formula	system	functional	remark	O 1s BE shift vs. mean O BE of the defect-free film [eV]
low-density amorphous InGaZnO$_{4}$ (5.24 g/cm³)	O atom (neighbours Ga at 1.85 Å (which has 4 O), Ga at 1.90 Å (5 O), In at 2.09 Å (3 O); 3.79 Å from the defect) at an O vacancy holding one H (charge -1; as H on metal; the missing O was bonded to 2 In and 2 Zn; nearest metals In at 1.5 Å, In at 2.1 Å, Zn at 2.5 Å, Zn at 2.6 Å and Ga at 3.9 Å)	HSE06 ΔSCF on r²SCAN geometries	not checked against measurements; a learned potential made the glass; metals trap two of the electrons, and in HSE06 such forms are almost never as stable as charge +1; without the cell's charged background, about 0.2 eV higher per unit of positive charge	-0.36